First-principles data

Calculations on Li₂CeAlH₈ in P1̄, #2 with r2SCAN shifted to the HSE06 gap yield a refractive index at 589 nm in a direction 34° from the a axis of 2.05, a n(589 nm) at 56° from c of 2.14 and a n (λ = 589 nm, E at 29° to b) of 2.16.
With r2SCAN+U, we obtain for Fe₄OF₇ in Cmc2₁, #36 a C44 of 11.5 GPa, a C55 of 42.4 GPa and a C66 of 27.8 GPa.
With r2SCAN meta-GGA, we obtain for Ba2Pt6SbP in C2/m a principal component of the electric field gradient at the barium site of -4.62 ×10²¹ V/m², an EFG asymmetry parameter η at the Ba site of 0.96, a magnitude of the Ba quadrupole coupling constant of 26.4 MHz, a highest NQR transition frequency for Ba of 15.1 MHz, a principal component of the electric field gradient at the antimony site of -5.54 ×10²¹ V/m² and an EFG asymmetry parameter η at the Sb site of 0.66.
Calculations on Pd₇Au₅ in C2/m, #12 with r2SCAN meta-GGA yield a Pd-4d N(EF) per eV per Pd atom of 1.42 and an Au-5d N(EF) per eV per Au atom of 0.23.
Calculations on LaNi₄Ga₆ in P6̄m2, #187 with r2SCAN meta-GGA yield a mean Bader basin volume V_Bader of La of 20.9 Å3, a mean Bader basin volume V_Bader of Ni of 14.1 Å3 and a mean Bader basin volume V_Bader of Ga of 14.7 Å3.
Calculations on Ag₃Zn₂ in Fdd2, #43 with r2SCAN meta-GGA yield an Ag-4d N(EF) per eV per Ag atom of 0.028 and a Zn-3d N(EF) per eV per Zn atom of 0.004.
Calculations on Y₃Ir in Cmcm, #63 with r2SCAN meta-GGA yield a net spin moment with SOC of 0.39 μB per formula unit.
Calculations on ZrPt₇Ge₂ in I4/mmm, #139 with r2SCAN meta-GGA yield a product of resistivity and electron mean free path along the least favourable axis of 22.2 ×10⁻¹⁶ Ω m².
Calculations on PdAg4Sn in C2/m with r2SCAN meta-GGA yield a C44 of 34.9 GPa, a C55 of 25.5 GPa, a C66 of 34.8 GPa, a C15 of 15.9 GPa, a C25 of 0.6 GPa and a C35 of -33.1 GPa.
With r2SCAN meta-GGA, we obtain for La3Rh4Si4 in Immm an ε″ (interband, 0.5 eV) of 61, an ε″ (interband, 0.75 eV) of 53, an ε″ (interband, 1 eV) of 47, an ε″ (interband, 1.25 eV) of 26, an ε″ (interband, 1.5 eV) of 20 and an ε″ (interband, 2 eV) of 12.
Calculations on Sr4PdAg3 in Pmm2 with r2SCAN meta-GGA yield a Sr-4d N(EF) per eV per Sr atom of 0.56, a Pd-4d N(EF) per eV per Pd atom of 0.10 and an Ag-4d N(EF) per eV per Ag atom of 0.025.
Calculations on HgAl₂Se₄ in Fd3̄m, #227 with r2SCAN meta-GGA yield a modulus of elasticity in shear of 27.3 GPa, an elastic modulus of 72.6 GPa, a Poisson's ratio of 0.33, a D_calc of 5.87 g cm⁻³, an incompressibility K of 70.7 GPa and a universal anisotropy index (5G_V/GR + KV/KR − 6) of 2.4. Experimentally, HgAl2Se4 (Fd-3m) has a density of 6.06 g/cm³ (spinel, metastable high-pressure phase, X-ray density). Experimentally, HgAl2Se4 (defect chalcopyrite, I-4) has a bulk modulus of 66 GPa (second-order Birch-Murnaghan fit, high-pressure X-ray diffraction).